Q: What does LDA give for Co3Fe5Pt2 in P4/mmm, tetragonal (biaxial ε∥ = -1%, (001) plane)?
A: The net spin moment is 1.88 Bohr magnetons per atom.

Task: estimate the LDA result for CrGeO6Sr2 in Fm-3m, cubic (with the lattice vectors of Sr2CrSnO6).
Answer: net spin moment 0.20 Bohr magnetons per atom

Task: estimate the PBEsol result for NbSe8Ta2V in Pmmm, orthorhombic.
Answer: net spin moment 0.09 Bohr magnetons per atom

Task: estimate the PBEsol result for CoFe in R-3m, rhombohedral.
Answer: net spin moment 1.93 Bohr magnetons per atom
Experimentally, CoFe (ordered CsCl type, Pm-3m) has a saturation moment per atom of 2.5 μB (298 K, atomically ordered, approximate value).

Task: estimate the PBE result for MnNi6Pt in P4/mmm, tetragonal.
Answer: net spin moment 0.85 Bohr magnetons per atom

Q: What does r2SCAN give for Co3Ni3PtW in P-4m2, tetragonal (uniaxial strain ∥ [110]: +1%)?
A: The net spin moment is 0.60 Bohr magnetons per atom.

Q: What does vdW-DF-C09 give for ReS3TeW in P3m1, trigonal (with the lattice vectors of VReS3Te)?
A: The net spin moment is 0.00 Bohr magnetons per atom.

Q: What does RPBE give for CoCu in P-6m2, hexagonal (uniaxial strain ∥ [11-20]: +2%)?
A: The net spin moment is 0.82 Bohr magnetons per atom.